First-principles data

| Compound | Symmetry | System | Theory | −ΔE_rxn for N2 uptake [eV per molecule] | First-step gravimetric N2 capacity [%] |
|---|---|---|---|---|---|
| orthorhombic LaZnGa | No. 62 | species: N2 | r2SCAN meta-GGA | 4.69 | 1.7 |